Computed values

## NiCu3Al4 [Im-3m]
r2SCAN results
density ρ: 5.91 g/cm3
energy relative to competing phases: 42 meV/atom
energy of cohesion: 4.17 eV per atom
D(EF): 0.20 per eV per atom

## monoclinic Bi3SbS6 [Pc, #7]
r2SCAN+rVV10 results
density ρ: 6.26 g/cm3
energy relative to competing phases: 3 meV/atom
energy of cohesion: 3.31 eV per atom

## CsCl-type thallium(I) chloride
r2SCAN+rVV10 results
density ρ: 7.28 g/cm3
energy relative to competing phases: -227 meV/atom
energy of cohesion: 3.03 eV per atom
experiment: density 7004 kg/m³ (303 K), cohesive energy 121.7 kcal/mol

## trigonal Ba2Mg2Zn2B3As4N3 [P321, #150]
r2SCAN results
density ρ: 4.35 g/cm3
energy relative to competing phases: 81 meV/atom
energy of cohesion: 4.49 eV per atom

## triclinic NaFe2(AsO4)(SO4)2 [P-1, #2]
r2SCAN+rVV10 results
density ρ: 3.40 g/cm3
energy relative to competing phases: 20 meV/atom
energy of cohesion: 4.64 eV per atom

## cubic Sc2CoGa [Fm-3m, #225], spin polarisation off
r2SCAN results
density ρ: 5.41 g/cm3
energy of cohesion: 4.30 eV per atom
D(EF): 0.611 per eV per atom

## monoclinic K3Er2(PO4)3 [C2/c, #15]
r2SCAN results
density ρ: 4.12 g/cm3
energy relative to competing phases: 28 meV/atom

## rhombohedral Ti6TlB11 [R3m, #160]
r2SCAN results
density ρ: 5.75 g/cm3
energy relative to competing phases: 34 meV/atom
energy of cohesion: 6.46 eV per atom
D(EF): 0.14 per eV per atom

## orthorhombic K2Ba5Nb8O26 [Immm, #71]
r2SCAN results
density ρ: 5.21 g/cm3
energy relative to competing phases: 24 meV/atom
energy of cohesion: 6.39 eV per atom

## hexagonal CrV2Te3 [P6_322, #182]
r2SCAN+rVV10 results
density ρ: 6.52 g/cm3
energy relative to competing phases: 32 meV/atom
energy of cohesion: 4.04 eV per atom
D(EF): 0.17 per eV per atom

## monoclinic Au6Sn5 [C2/c, #15]
r2SCAN results
density ρ: 11.82 g/cm3
energy relative to competing phases: 63 meV/atom
energy of cohesion: 3.40 eV per atom
D(EF): 0.34 per eV per atom

## ZnAl2SiO6 [R3]
r2SCAN+U results
density ρ: 4.70 g/cm3